Simulation summary

Crystal & Space group & Case & Method & Remark & Result & experiment \\
\hline
ZnCdO2 & P4/mmm, #123 & - & PBE & - & lattice constant a 3.255 Å; lattice constant c 4.586 Å; density 7.168 g/cm³; mean distance to the nearest neighbour 2.293 Å; shortest distance between two atoms 2.293 Å & - \\
Hf3ZrO8 & P-42m, #111 & neutral vacant Hf site (site 1 of 2), pure-element reservoirs, 24-atom supercell & r2SCAN & - & formation energy 17.11 eV & - \\
4H-SiC & - & Al dopant on a Si site (site 2 of 2), sublattice concentration 1/16 & AM05 & doubtful: it includes the strain energy of another functional's geometry & substitution energy 1.96 eV & - \\
Mg2SnS3(10-10) surface & P-3m1, #164 & 9.8 Å thick & HSE06@PBE & - & ionization potential 4.64 eV & - \\
Zr2Ni2In(100) surface & P4/mbm, #127 & 7.2 Å thick & PBE & - & surface energy 1.85 J/m² & - \\
MnBi2Se2Te2 & P1 & S substituting for Se (next to 3 Bi), 1 in 8 & PBE+D3(BJ) & - & lattice constant a 4.144 Å; lattice constant b 4.155 Å; lattice constant c 13.16 Å; mean distance from the doped site to its 3 nearest neighbours 2.751 Å; change in volume per atom -0.598 % & - \\
LaLuTe6 & - & ultrathin sheet & PBE & - & work function 4.84 eV & - \\
ε-Ag3Sn & Pmmn, #59 & - & PBE & - & lattice constant a 4.889 Å; lattice constant b 6.089 Å; lattice constant c 5.220 Å; density 9.454 g/cm³; mean distance to the nearest neighbour 2.980 Å; shortest distance between two atoms 2.973 Å & a = 2.99, c = 4.81 Å (on the paper's own axes), density = 9.83 g/cm³ (aged filings) \\
VMoN2(10-10) surface & P-3m1, #164 & 9.6 Å thick & r2SCAN & - & work function 4.29 eV & - \\
Sn2Ge2SSe3 & Pm, #6 & - & PW91 & doubtful & mean electron effective mass 0.29 electron masses & - \\
CsO3Cl & Pmn21 & (100) surface, 6.6 Å film & PBE & - & surface energy 0.12 J/m² & - \\
GeSe2(110) surface & I-42d, #122 & 6.4 Å thick & PBE & - & ionization potential 5.86 eV & - \\
ZrTiSi4(010) surface & Amm2, #38 & 3.6 Å thick & LDA & - & density of states within about 0.2 eV of the Fermi level 1.013 states/eV per atom & - \\
In2GaAlO6 & P-6m2, #187 & neutral vacant O site (next to 3 Ga), pure-element reservoirs, 30-atom supercell & PBEsol & - & formation energy 4.32 eV & - \\
trigonal Se & P3221, #154 & substitutional Br impurity, sublattice concentration 1/27 & r2SCAN+rVV10 & doubtful: it includes the strain energy of another functional's geometry & substitution energy 0.50 eV & - \\
GeSb2Te4 & R3m, #160 & - & MACE-MPA-0 (machine-learned potential) & doubtful: it includes the strain energy of another functional's geometry & formation energy -0.14 eV per atom & GeSb2Te4 (phase not stated): formation enthalpy = -92 kJ/mol, or -0.136 eV/atom \\
Fe3Pt3SbAs2 & P-62m, #189 & - & r2SCAN & - & density of states within about 0.4 eV of the Fermi level 0.672 states/eV per atom; spin polarisation near the Fermi level -44.69 %; largest spin moment on one atom 3.010 μB & - \\
GaAl4P4As(010) surface & Cm, #8 & 3.9 Å thick & LDA & - & computed band gap 2.05 eV & - \\
CoAg2Cu(100) surface & Ama2, #40 & 4.3 Å thick & PBEsol & - & surface energy 1.27 J/m² & - \\
TaNbAl6 & C2/m & Zn substituting for Al (next to 8 Al, 2 Nb and 2 Ta), 1 in 18 & SCAN & doubtful: it includes the strain energy of another functional's geometry & substitution energy 0.32 eV & - \\
Pt2AuAg & P2/m, #10 & Ga dopant on an Au site, x_Ga = 25% & LAK & - & density of states within about 0.4 eV of the Fermi level 0.424 states/eV per atom & - \\
GeCrTe3 & - & Al substituting for Ge in a sheet, 1 in 6 & PBE & doubtful: it includes the strain energy of another functional's geometry & substitution energy -0.30 eV & - \\
Ta2Mo2S7Te & Cm, #8 & - & PBE+D3(BJ) & doubtful & density of states within about 0.4 eV of the Fermi level 0.422 states/eV per atom & - \\
YGa2 & - & (11-20) film, about 13 Å thick & PBE & - & work function 4.27 eV & - \\